Calculated properties

Cd2ZnS3 (Imm2), temperature: 300, mass of: S, mass: 79.0 by Boltzmann equation in the hybrid HSE06, with S's mass set to 79 -> proportion of lattice thermal conductivity due to interband phonon tunnelling at 300 K (Boltzmann transport, HSE06, modified mass for one element) 1.20 %, Γ_4ph/Γ_total of heat-carrying modes (300 K, BTE, HSE06, modified mass for one element) 13.9 %, 50% heat accumulation mean free path Λ50 at 300 K from the Boltzmann transport equation (HSE06, mass substitution on one element) 144.6 nm, HSE06 phonon BTE thermal conductivity in the a direction at 300 K with a modified mass for one atomic species 8.64 W/mK, lattice thermal conductivity along the b axis at 300 K from the Boltzmann transport equation in HSE06 with the atomic mass of one element changed 7.90 W/mK, lattice thermal conductivity along the c axis at 300 K (BTE, HSE06) with the atomic mass of one element altered 8.32 W/mK
Sc2InS (P63/mmc) by r²SCAN -> transport spin polarization (negative if minority spins dominate) 0.00 %, lowest plasma frequency ωp along any direction 2.27 eV, free-carrier plasma frequency along the direction where it is highest 3.75 eV, ρλ 19.6 10⁻¹⁶ Ω m², ρλ along the best axis 16.0 10⁻¹⁶ Ω m², resistivity scaling figure of merit ρ0 × λ (worst axis) 35.5 10⁻¹⁶ Ω m²
GaTa4Te4Se4 (F-43m) by r²SCAN (remark: the magnetic order is undecided) -> maximum magnetic moment on an individual atom 0.14 μB, Js 0.03 T, abs((N_↑ − N_↓)/(N_↑ + N_↓)) at EF 82 %
Ca4Bi2O9 (P-3c1) by r2SCANh -> magnetic moment per atom 0.00 μB per atom
yttrium indate (YInO3) (P63cm) by r2SCAN+rVV10 -> m*_DOS,e 0.40 m0, valence-band DOS effective mass 7.55 m0, smallest splitting between the lowest and next conduction bands near the conduction band minimum 0.88 eV, m*e along the lightest axis 0.40 m0, m*e along the heaviest axis 0.43 m0, magnitude of the exchange splitting of the conduction band edge 0.00 eV
melilite-type distrontium magnesium disilicate by r2SCAN+rVV10 -> volumetric mass density 3.72 g/cm³, formation energy ΔEcp relative to the most competing phases -8 meV/atom, E_coh per atom 6.21 eV per atom
La5AuIn2 (Pbam) by r²SCAN -> magnetic moment per atom 0.00 μB per atom
Li4Sn3O8 (R-3m), (0001) surface by r²SCAN -> IP 5.11 eV
ordered Mg0.2Zn0.8Se (I-4), temperature: 300 by Boltzmann equation in r2SCAN -> κl,avg (300 K, phonon BTE, r2SCAN) 12.95 W/mK, lattice contribution to the thermal conductivity along the least conducting axis at 300 K, calculated by solving the BTE with the r²SCAN functional 12.51 W/mK, r2SCAN Boltzmann-transport lattice thermal conductivity anisotropy (highest/lowest direction) at 300 K 1.05, mean ratio of phonon line width to phonon frequency at 300 K (DFT-BTE, r2SCAN) 0.89 %, Wigner coherence term as a fraction of the total lattice thermal conductivity at 300 K (r2SCAN, Boltzmann transport) 1.18 %
Ca3(BO3)As (P63/mmc) by r²SCAN -> volumetric mass density 3.12 g/cm³, formation energy ΔEcp relative to the most competing phases -28 meV/atom, E_coh per atom 5.61 eV per atom
ZrPdSb (Pnma), (210)-oriented surface by r²SCAN -> work function Φ 4.16 eV
CaCoSi2O6 pyroxene by r2SCAN+U -> formation enthalpy -2.89 eV per atom
MoPt4 (I4/m) by r2SCAN, intrinsic part, bands filled at 300 K -> unconventional spin Hall conductivity (r²SCAN, spin polarisation along the spin flow) 76 ħ/e S/cm, r2SCAN SHC 617 ħ/e S/cm
Fe7Co2 (P-3m1) by r²SCAN -> shear modulus G 99 GPa, E 255 GPa
delafossite AgScO2 (R-3m) by Boltzmann equation in r2SCAN -> Wigner coherence term as a fraction of the total lattice thermal conductivity at 300 K (r2SCAN, Boltzmann transport) 0.75 %, r2SCAN Boltzmann-transport lattice thermal conductivity anisotropy (highest/lowest direction) at 300 K 1.36, lattice contribution to the thermal conductivity along the least conducting axis at 300 K, calculated by solving the BTE with the r²SCAN functional 21.19 W/mK, mean ratio of phonon line width to phonon frequency at 300 K (DFT-BTE, r2SCAN) 3.98 %, κl,avg (300 K, phonon BTE, r2SCAN) 23.77 W/mK, r2SCAN orientationally averaged lattice thermal conductivity κ_lat for 50 nm grains at 300 K 12.1 W/mK
KTb2CuTe4 (Cmcm) by r²SCAN (remark: 4f moments left out) -> magnetic moment per atom 0.00 μB per atom